Simulation summary

[r²SCAN+rVV10] amorphous WO3, one He atom, at one cell's bottleneck, centred 3.65 Å from the nearest atom of the undisturbed glass, closest contact He to O 3.64 Å (remark: not checked against measurements; a learned potential made the glass; its cells are open ones, with large voids; the top is approximate, as no saddle converged): permeation barrier (highest point on the lowest-barrier path through the glass, relative to the free gas) = -0.01 eV, zero-point energy correction to the permeation barrier = 0.01 eV
[r²SCAN+rVV10] amorphous GeSe network, one Ar atom, at the bottleneck of one simulation cell, centered 2.47 Å from the nearest atom of the unperturbed glass, shortest guest–host contact Ar···Se 3.08 Å (remark: not checked against measurements; a learned potential made the glass; bonds of the glass change; what the saddle joins is unconfirmed; the barrier is only a lower bound for its path; a lower path may be missing): permeation barrier (highest point on the lowest-barrier path through the glass, relative to the free gas) = 1.82 eV, diffusion activation energy ED (maximum along the most favourable pathway through the glass, measured from the most stable site) = 1.53 eV, zero-point energy correction to the permeation barrier = 0.02 eV
[r²SCAN+rVV10] amorphous SiO2 of low density, one NO molecule, at one cell's bottleneck, centred 3.23 Å from the nearest atom of the undisturbed glass, closest contact N to O 3.22 Å (remark: not checked against measurements; the glass is a bond-switching model; the search can miss sites where the gas takes an electron or reacts; the top is approximate, as no saddle converged): permeation barrier (highest point on the lowest-barrier path through the glass, relative to the free gas) = -0.20 eV, diffusion activation energy ED (maximum along the most favourable pathway through the glass, measured from the most stable site) = 0.09 eV, zero-point energy correction to the permeation barrier = 0.01 eV
[r²SCAN+rVV10] amorphous TiSi2O6, one triplet O2 molecule, at one cell's bottleneck, in a ring of 3 Ti, 4 Si and 7 O atoms, centred 2.33 Å from the nearest atom of the undisturbed glass, closest contact O to O 2.46 Å (remark: not checked against measurements; a learned potential made the glass; the search can miss sites where the gas takes an electron or reacts): permeation barrier (highest point on the lowest-barrier path through the glass, relative to the free gas) = 0.74 eV, diffusion activation energy ED (maximum along the most favourable pathway through the glass, measured from the most stable site) = 1.00 eV, zero-point energy correction to the permeation barrier = 0.05 eV